## Cd3S2Te (R3m)
DFT (LDA) results
remark: doubtful: it includes the strain energy of another functional's geometry
formation enthalpy: -0.5 eV per atom

## HfZrSnS6 (Cm), -1% (001) biaxial strain
r2SCAN+D3(BJ) results
remark: without LO-TO splitting
highest-frequency Γ mode without LO–TO splitting: 346 cm⁻¹